{"formula": "amorphous silicon-selenium-sulfur (15 at.% Si, 69.7 at.% Se and 15.3 at.% S)", "xc": "HSE06", "remark": "a learned potential made the glass", "computed energy gap excluding band tails [eV]": 2.523}
{"formula": "amorphous Ge35Te65", "xc": "HSE06", "remark": "a learned potential made the glass", "computed energy gap excluding band tails [eV]": 1.207}
{"formula": "amorphous arsenic-antimony-tellurium (35 at.% As, 17 at.% Sb and 48 at.% Te)", "xc": "r2SCAN+D3", "remark": "a learned potential made the glass", "computed energy gap excluding band tails [eV]": 1.000}
{"formula": "amorphous germanium-arsenic-tellurium-selenium (20 at.% Ge, 37 at.% As, 13.8 at.% Te and 29.2 at.% Se)", "xc": "HSE06", "remark": "a learned potential made the glass", "computed energy gap excluding band tails [eV]": 1.712}
{"formula": "amorphous arsenic-sulfur (48 at.% As and 52 at.% S)", "xc": "HSE06", "remark": "a learned potential made the glass", "computed energy gap excluding band tails [eV]": 2.426}
{"formula": "amorphous Ge34Si14S40.6Se11.4", "xc": "HSE06", "remark": "a learned potential made the glass", "computed energy gap excluding band tails [eV]": 2.291}
{"formula": "amorphous As43Si8Se26.9S22.1", "xc": "HSE06", "remark": "a learned potential made the glass", "computed energy gap excluding band tails [eV]": 2.391}
{"formula": "amorphous germanium-tellurium-sulfur (23 at.% Ge, 32.3 at.% Te and 44.7 at.% S)", "xc": "HSE06", "remark": "a learned potential made the glass", "computed energy gap excluding band tails [eV]": 1.907}